{"formula": "ordered PbZr0.5Ti0.5O3", "sg": "R3m", "case": "lithium-on-zirconium substitution (Li_Zr)", "xc": "DD-RSH-CAM", "remark": "a lower state may be missing; a further charge may be stable", "highest stable charge state [e]": 3}
{"formula": "Ge4SeS3", "sg": "P-1", "case": "Y on Ge's site, an ordered alloy, on the 2i site with 3 S neighbours at a mean 2.44 Å", "xc": "r2SCAN+rVV10 with HSE06 band edges", "remark": "a further charge may be stable; this method missed its lab check", "highest stable charge state [e]": 1, "lower end of the stable charge-state range [e]": 0.00}
{"formula": "ScAl7N8", "sg": "Cm", "case": "Se on N's site, an ordered alloy, on the 2a site with 4 Al neighbours at a mean 1.94 Å", "xc": "DD-RSH-CAM", "remark": "a lower state may be missing; a further charge may be stable; this method missed its lab check", "highest stable charge state [e]": 1, "lower end of the stable charge-state range [e]": 0.00}
{"formula": "In3AlAs4", "sg": "P-43m", "case": "Ag on In's site, an ordered alloy", "xc": "r2SCAN+rVV10 with HSE06 band edges", "remark": "a further charge may be stable", "highest stable charge state [e]": 0.00}